Calculations on hexagonal Cu3Sn in P-6m2 with LDA yield a density of states within about 0.2 eV of the Fermi level of 0.398 states/eV per atom and a mean Fermi velocity of 7.777 10⁵ m/s.

With GGA-PBEsol, we obtain for monoclinic Au3Ag2Sn in C2/m (biaxial ε∥ = +1.2%, (001) plane) a density of states within about 0.2 eV of the Fermi level of 0.251 states/eV per atom and a mean in-plane stress, positive in tension of 2.427 GPa.